| formula | symmetry | system | method | remark | result |
|---|---|---|---|---|---|
| monoclinic Hg3Zn3S4Se2 | Cm, no. 8 | neutral vacant Se site (next to 4 Hg), calculated in a cell of 36 atoms | vdW-DF2 | - | calculated largest eigenvalue gap in the neighborhood of the Fermi level 1.122 eV; calculated electronic gap between occupied and empty levels 1.122 eV |
| YScIn2N4 | C2/m | Lu substituting for Sc, 1 in 4 | SevenNet-l3i5+D3(BJ) (machine-learned potential) | - | substitution energy E_sub -0.17 eV |
| Co2AlGa | Fm-3m | - | r2SCAN meta-GGA | - | N(E) within ~0.4 eV of E_F 0.502 states/eV per atom |
| monoclinic ordered Cd0.375Hg0.5Zn0.125S | Pm, no. 6 | Ag dopant on a Cd site (site 3 of 3), 1 out of 6 | HSE06 hybrid DFT | - | calculated largest eigenvalue gap in the neighborhood of the Fermi level 1.163 eV; calculated electronic gap between occupied and empty levels 0.000 eV |
| tetragonal La2ZrPd9 | P4/mmm, no. 123 | neutral Zr antisite on the La site, calculated in a cell of 24 atoms | GGA-PBEsol | - | N(E) within ~0.4 eV of E_F 0.180 states/eV per atom |
| trigonal BaPdSbO6 | P312, no. 149 | (11-20) slab, 10.5 Å slab | BLYP | - | EA 6.46 eV |
| rhombohedral MgMnC2O6 | R-3, no. 148 | - | B1WC | - | calculated largest eigenvalue gap in the neighborhood of the Fermi level 4.843 eV; calculated electronic gap between occupied and empty levels 4.843 eV; largest on-site spin moment 4.589 Bohr magnetons |
| wolframite-type nickel(II) molybdate | - | Ga dopant on a Ni site, 1 out of 4 | DFT-LDA | not the ground state | net spin magnetic moment per cell 5 Bohr magnetons; largest on-site spin moment 1.347 Bohr magnetons |
| hexagonal Cu6AuSn | P-6m2, no. 187 | - | mBEEF | doubtful: it includes the strain energy of another functional's geometry | enthalpy of formation -0.05 eV/atom |
| tetragonal MnNi6In | P4/mmm, no. 123 | - | optPBE-vdW | - | magnetization M 0.65 μB per atom |
| Ga4P3Sb | R3m | neutral Ga-on-P antisite (site 2 of 3), 32-atom cell | MS0 | doubtful | net spin magnetic moment per cell 0.224 Bohr magnetons; largest on-site spin moment 0.051 Bohr magnetons |
| Nb5Te4 | I4/m | (101) surface, 13.7 Å film | HSE06 hybrid DFT | doubtful: it includes the strain energy of another functional's geometry | surface formation energy 1.08 J/m2 |